Cu2CdSnO4 (P-3m1, no. 164) by SevenNet-l3i5 (machine-learned potential) -> atomic volume 15.2 Å3/atom
PtNi3Si4 (Pm, no. 6), at 7.5 gigapascals by LDA -> atomic volume 11.9 Å3/atom
Hg2AgF3 (P-3m1) by r²SCAN -> average DOS within approximately ±0.2 eV of the Fermi level 0.229 states/eV per atom
TiRh (P4/mmm), -2% biaxial strain in the (110) plane by revTPSS -> average DOS within approximately ±0.2 eV of the Fermi level 1.189 states/eV per atom, Fermi-surface average of v_F 3.672 10⁵ m/s, energy relative to the unstrained structure 10.46 meV/atom, half-trace of the in-plane stress tensor (compression negative) -5.636 GPa
InGa2AlO6 (R3, no. 146) by AM05 -> calculated electronic band gap 2.60 eV
AlGaN2 (P3m1, no. 156), uniaxial [1-100] strain of -0.5% by LDA -> CBM effective mass 0.25 mₑ
Pb3ZrTi2O9 (Cmmm, no. 65), at 4 gigapascals by GGA-PBE -> harmonic mean of the directional hole effective masses 0.470 mₑ
In2GaAlN4 (I-4) by rVV10 -> calculated direct gap E_g,dir 0.949 eV